[ωB97M-V//ωB97X-D3(BJ)] MoO⁺ formation via neutral loss of NH₂ from MoO(NH₂)⁺ in the gas phase (remark: not checked against measurements; a ground state's spin is unsure): dissociation energy at 0 K = 4.01 eV
[scalar-relativistic r²SCAN] an isolated pair of neutral H and Br atoms, lowest electronic state found, relative to the separate atoms (remark: not checked against measurements): interaction energy (0.25 Å apart) = 447.9 eV, interaction energy (0.3 Å apart) = 295.3 eV, interaction energy (0.35 Å apart) = 205.7 eV, interaction energy (0.4 Å apart) = 149.1 eV, interaction energy (0.45 Å apart) = 111.0 eV, interaction energy (0.5 Å apart) = 83.62 eV